1. bare Mo(110) surface, reaction AcOH → C2H3O* + O* + H* (in which further bonds part too; AcOH = acetic acid), 1.12 nm² cell, gas at 10 Pa: transition-state theory on optB88-vdW//r²SCAN+rVV10 (remark: r2SCAN+rVV10 missed its lab check on sticking probabilities; other bonds change too) log10 of the reverse rate constant in s⁻¹ (250 °C) -14.8
2. a 5-atom Cu cluster on bare TiC(100), lowest heaped or upright form: r²SCAN+rVV10 shortest Cu-Cu distance within the cluster 2.39 Å, shortest distance to a surface C atom 1.90 Å, net Bader charge on the cluster 0.28 e, net Hirshfeld spin moment on the cluster 0.6 μB, adhesion energy against the free cluster frozen in this shape (positive if bound) 8.02 eV
3. cubic BN (F-43m), 30° Shockley partial, Burgers vector 1/6⟨112⟩, line along ⟨110⟩, glide plane (111), core structure: shuffle set, without the glide set's core column, dipole array with cores 12 Å apart: dielectric-dependent r²SCAN hybrid on r²SCAN geometries (remark: not checked against measurements) line energy (core, elastic and stacking fault parts, mean of the B and N cores) 2.571 eV/Å
4. gaseous PdOBr⁻, triplet, anion of: bromooxopalladium: ωB97X-D3(BJ) zero-point energy 0.071 eV
5. cubic Al3Sc (Pm-3m), aluminum monovacancy: PBEsol + defect scattering theory (remark: not checked against measurements) residual resistivity in the dilute limit 10.9 μΩ cm per at.%
6. alpha-Al2O3, defect pair of hydrogen at an interstitial site and aluminum-site carbon, charge +2, atom: C with 3 O at 1.29 Å, part of the defect: PBEsol ΔSCF on r²SCAN geometries (remark: such values missed their lab check; less sure, as charge may have moved towards the hole) core-level C 1s binding-energy shift (relative to C on Al's site at charge +1) 0.37 eV
7. SiF_ads + H_ads -> HF_ads + Si_ads on CoSi(100) (mixed Co/Si-terminated): rev-vdW-DF2 F-Si distance in the transition state (breaking bond) 2.04 Å, F-H distance in the transition state (forming bond) 1.11 Å, magnitude of the transition state's imaginary frequency (rigid slab) 493 cm-1, net Bader charge on the adsorbate in the transition state 0.16 e, zero-point correction to the forward barrier -0.08 eV
8. the gas-phase dissociative ionization e⁻ + CoOBr → CoO + Br⁺ + 2 e⁻: ωB97M-V//ωB97X-D3(BJ) (remark: not checked against measurements) thermochemical threshold energy at 0 K 15.01 eV
9. Hf0.5Zr0.5O2, tetragonal, S.G. P42/nmc, 6.25% of cation sites occupied by Ce, clamped to the polar phase's (001) plane at -1% biaxial strain, in its own lowest orientation, one quasi-random Hf15Zr15Ce2O64 cell: r²SCAN+rVV10 effective coordination number of Ce 7.6, mean bond length of Ce 2.285 Å, effective coordination number of Hf 6.6, mean bond length of Hf 2.135 Å, effective coordination number of Zr 6.8, mean bond length of Zr 2.153 Å
10. hexagonal WC (P-6m2), free-standing 1.75 nm thick (11-20) film, 12 atomic layers, 300 K, current along [0001]: DFT-r2SCAN (remark: not checked against measurements; magnetic here, unlike the bulk, perhaps spuriously; functionals differ widely on its moments) ballistic conductance per width 7.84 G₀/nm, ballistic conductance per cross-sectional area 0.347 ×10¹⁵ S/m², ratio to the bulk's ballistic conductance per area 1.57, ratio to the bulk's conductivity (at the same constant relaxation time) 1.23, share of the ballistic conductance in the majority spin channel 62 %
11. H interstitial in amorphous In2O3, charge +1, as a hydroxyl whose O is bonded to In at 2.14 Å, In at 2.28 Å, In at 2.34 Å, with the next O 1.52 Å from H: DFT-r2SCAN (remark: a learned potential made the glass; this method's wavenumbers just missed their lab check) harmonic O-H stretch wavenumber 2522 cm-1, O-H bond length 1.027 Å, Bader charge of H 0.63 e
12. InGaZnO4 with an amorphous structure, Zn atom (bonded to 4 O; 3.74 Å from the defect) at an O vacancy holding one H (charge +1; as H on metal; the missing O was bonded to 1 Ga and 2 Zn; nearest metals Zn at 1.9 Å, Zn at 2.1 Å, Ga at 2.1 Å, Zn at 2.8 Å and In at 3.3 Å): HSE06 on r²SCAN geometries (remark: such values missed their lab check; a learned potential made the glass; includes a lasting rearrangement of the glass) quadrupole coupling C_Q of ⁶⁷Zn -21.0 MHz
13. Au (Fm-3m), inclusion of four hexagonally stacked layers on (111), both faces together: RPBE on r²SCAN geometries (remark: not checked against measurements) fault energy 51.5 mJ/m²
14. aqueous transformation of the reactants NH3 and Al(OH)2(OAl(OH)2(H2O))(H2O) into the products Al(OH)2(NH2)(H2O) and Al(OH)3(H2O), undissociated molecules at 1 mol/L in pure water, no explicit solvent: DLPNO-CCSD(T)/CBS//B3LYP-D4 plus ωB97M-V/SMD solvation (remark: checked against only a few measurements) Gibbs energy of reaction at 25 °C 8.9 kJ/mol
15. gaseous CFI3, name: fluorotriiodomethane: PBE0-D3(BJ)//ωB97X-D3(BJ) (remark: not checked against measurements) adiabatic ionization energy (the cation is rearranged) 9.00 eV, vertical electron affinity 1.36 eV, adiabatic electron affinity 2.11 eV, anion vertical detachment energy 2.45 eV
16. hydroxylated m-ZrO2(-111), bridging OH coverage 4.5 nm⁻², reaction O-[C3H9Si]* + HfCl4 → O-HfCl3* + [C3H9Si]Cl at a full inhibitor layer of (dimethylamino)trimethylsilane (bound by SiMe3(NMe2) + H* → SiC3H9* + C2H7N; 3.0 per nm²), less one molecule per cell,, 1.33 nm² cell, gas at 10 Pa: transition-state theory on r²SCAN+rVV10 (remark: not checked against measurements; with estimated vibrations) log10 of the net rate per site in s⁻¹, ignoring competing reactions (150 °C) -3.3, log10 of the net rate per site in s⁻¹, ignoring competing reactions (250 °C) -0.1, log10 of the net rate per site in s⁻¹, ignoring competing reactions (350 °C) 2.0
17. amorphous SiO2 surface bearing 4.1 OH groups per nm², reaction Ru(tmm)(CO)3 → Ru(tmm)(CO)2* + CO (Ru(tmm)(CO)3 = tricarbonyl(trimethylenemethane)ruthenium) at a full inhibitor layer of 1,3-dimethylimidazol-2-ylidene (bound by IMe + H* → C5H9N2*; 0.7 per nm²), 1.45 nm² cell, gas at 10 Pa: transition-state theory on r²SCAN+rVV10 (remark: not checked against measurements; from a constrained structure, not a true saddle; one patch of a glass that a learned potential made; the slab has a lower form; with estimated vibrations) log10 of the net rate per site in s⁻¹, ignoring competing reactions (150 °C) -13.4, log10 of the net rate per site in s⁻¹, ignoring competing reactions (250 °C) -11.2, log10 of the net rate per site in s⁻¹, ignoring competing reactions (350 °C) -9.6
18. SiGe (F-43m) with a substitutional boron concentration of 1.5×10²¹ cm⁻³ (6.25% of the silicon sublattice), ordered alloy, periodic array of neutral dopants, at the undoped r2SCAN lattice, no spin-orbit coupling: HSE06 on r²SCAN geometries (remark: not checked against measurements) Fermi level below the valence band edge (undoped host with as many holes in jellium) 0.450 eV
19. amorphous 1:2:1 indium-gallium-zinc oxide, Ga atom (bonded to 4 O; 3.28 Å from the defect) at an O vacancy holding two H (charge +2; as one H on metal and a hydroxyl; the missing O was bonded to 1 In, 2 Ga and 1 Zn; nearest metals Zn at 1.8 Å, In at 2.0 Å, Ga at 2.4 Å, Ga at 2.8 Å and Ga at 3.2 Å): HSE06 on r²SCAN geometries (remark: such values missed their lab check; a learned potential made the glass; includes a lasting rearrangement of the glass) quadrupole coupling C_Q of ⁷¹Ga 39.8 MHz
20. one W atom on free-standing monolayer 1H-TaS2 with one S vacancy in the upper face, where it lands from above: rev-vdW-DF2 Bader charge of W 0.28 e, Hirshfeld moment of W 0.00 μB, net spin moment 0 μB, shortest W-S distance 2.43 Å, shortest W-Ta distance 2.57 Å
21. tetragonal Ta5Si3, r2SCAN structure: r²SCAN + spin-orbit coupling mean Fermi velocity 4.86 ×10⁵ m/s
22. pristine Cu(111), ordered monolayer of C6H6O (R-OH → RO* + ½ H2, R = phenyl), 5.21 molecules per nm², 2 per cell: r²SCAN+rVV10 on rev-vdW-DF2 geometries (remark: this kind of calculation missed its lab check; such changes were mostly too negative) change in work function on coating -0.97 eV
23. P42/nmc tetragonal HfO2, Al on 6.25% of cation sites, compensating O vacancies on 1.56% of O sites, clamped to the polar phase's (001) plane at -2% biaxial strain, in its own lowest orientation, one quasi-random Hf30Al2O63 cell: r²SCAN+rVV10 (remark: the tetragonal cell is distorted, and is tetragonal only on average) effective coordination number of Al 4.0, mean bond length of Al 1.783 Å, effective coordination number of Hf 6.5, mean bond length of Hf 2.119 Å, effective coordination number of O 3.2, mean bond length of O 2.091 Å
24. reaction Ru(CO)4* + O* → Ru(CO)3* + CO2* on the Ru(0001) surface: harmonic transition-state theory on r²SCAN+rVV10//rev-vdW-DF2 (remark: the same calculation in rev-vdW-DF2 missed its lab check on barriers; only an estimate, as no saddle converged) log10 of the forward rate constant in s⁻¹ (200 °C, per site at unit coverages) -6.2, log10 of the forward rate constant in s⁻¹ (300 °C, per site at unit coverages) -2.7, log10 of the forward rate constant in s⁻¹ (400 °C, per site at unit coverages) -0.2, log10 of the backward rate constant in s⁻¹ (300 °C, per site at unit coverages) 6.1